Simulation summary

According to GFN1-xTB (tight binding), orthorhombic GeSi7 in Cmm2, #35 (remark: doubtful: the gap is so narrow that the bands may be crossed or inverted) has a computed lowest direct band-gap energy E_dir of 0.330 eV.
At the DFT (PBE) level, monoclinic NaHZr2O5 in Cm, #8 shows a computed lowest direct band-gap energy E_dir of 3.270 eV.
According to HSE06@PBE, tetragonal InGaAl2N4 (indium gallium aluminum nitride) in P-42m, #111 (uniaxial [001] strain of +1.6%) has a computed lowest direct band-gap energy E_dir of 3.056 eV.
At the hybrid DFT (HSE06) level, tetragonal Mg2ZrTiO6 (magnesium zirconium titanium oxide) in P4/mmm, #123 shows a computed lowest direct band-gap energy E_dir of 2.489 eV.